{"formula": "bilayer of GaSe-type Ga2SeTe (Te-Ga-Ga-Se from the bottom) on GaSe-type Ga2SeTe (Se-Ga-Ga-Te from the bottom) midway between AbbA BaaB and AbbA CbbC stacking", "case": "stacking sequence read from the bottom up, capital letters denote anions", "xc": "DFT (LDA)", "remark": "not checked against measurements", "total energy relative to AbbA BaaB stacking [meV per unit cell]": 25.32, "perpendicular distance between facing atomic planes of neighbouring layers [Å]": 3.517}
{"formula": "bilayer of GaSe-type GaInS2 (S-Ga-In-S from the bottom) in AbbA CbbC stacking", "case": "stacking sequence read from the bottom up, capital letters denote anions", "xc": "DFT (LDA)", "remark": "not checked against measurements", "total energy relative to AbbA BaaB stacking [meV per unit cell]": 1.94, "perpendicular distance between facing atomic planes of neighbouring layers [Å]": 2.865, "electrostatic potential offset between vacuum plateaus (top minus bottom) [mV]": -744.2, "rigid-layer shear mode frequency [cm⁻¹]": 16.9, "ω_LBM (rigid layers) [cm⁻¹]": 26.7}
{"formula": "antiparallel bilayer of GaSe-type AlTe with its upper layer shifted 1/6 of the cell's long diagonal from AbbA AccA stacking", "case": "sites lettered from the bottom, anions in capitals, AbbA BaaB is at 1/3", "xc": "r2SCAN+rVV10", "remark": "not checked against measurements", "total energy relative to AbbA BaaB stacking [meV per unit cell]": 46.85, "perpendicular distance between facing atomic planes of neighbouring layers [Å]": 4.040}